First-principles data

With rev-vdW-DF2, we obtain for a 5-layer stack of WS2 in AbA BcB AbA BcB CbC stacking (sites lettered from the bottom, anions in capitals) (remark: not checked against measurements) an interplanar spacing across the van der Waals gap between layers 1 and 2 from the bottom of 3.051 Å, an interplanar spacing across the van der Waals gap between layers 2 and 3 from the bottom of 3.050 Å, an interplanar spacing across the van der Waals gap between layers 3 and 4 from the bottom of 3.050 Å and an interplanar spacing across the van der Waals gap between layers 4 and 5 from the bottom of 3.056 Å.